formula & space group & functional & remark & net magnetization [μ_B/atom] \\
\hline
potassium fluoride & F-43m & r2SCAN & - & 0.0 \\
Rh7Sc4Si6 & Im-3m & PBE & - & 0.0 \\
RbF3 & R-3m & r2SCAN+rVV10 & - & 0.0 \\
Cr2TiO5 & P-1 & r2SCAN+U & - & 0.0 \\
AsMnO2Ta & Cmcm & r2SCAN & - & 0.0 \\
Fe2NaO3 & P21 & r2SCAN+U & the magnetic order is undecided & 0.2 \\
Cu2O2Pb & C2/c & r2SCAN & - & 0.0 \\
GdNa2O4 & Pmmm & r2SCAN & the magnetic order is undecided & 0.9 \\
As2SiTi5 & Fmmm & r2SCAN & - & 0.0 \\
Mg3MoN4 & Cmcm & r2SCAN & - & 0.0 \\
CuTe2Y & P-3m1 & r2SCAN & - & 0.0 \\
HgF2 & I-42d & r2SCAN & - & 0.0 \\
zirconium triselenide & P21/m & PBE & - & 0.0 \\
N2TiV & P4/mmm & r2SCAN & - & 0.0 \\
CsF6Ni2Rb & P4/mmm & r2SCAN+U & - & 0.0 \\
half-Heusler AsCaLi & - & HSE06 & - & 0.0 \\